compound; system; functional; remark; net Al GPC at 200 °C [atoms/nm²]; net Rh GPC at 200 °C [atoms/nm²]
thermal atomic layer deposition of RhAl from RhF6 followed by Al(C2H5)3 on the mixed Al/Rh-terminated RhAl(110) surface; doses: 10 Pa for 2 s then 100 Pa for 10 s, with 5 s purges; a mean-field microkinetic model on optB88-vdW//rev-vdW-DF2 (worse than guessing on published processes); "this model missed its lab check; saturation is unsure, as dense layers rebuild the surface; no growth of RhAl, with solid C favoured; that may be false, as this functional puts deposition too far uphill"; 0.00; 0.00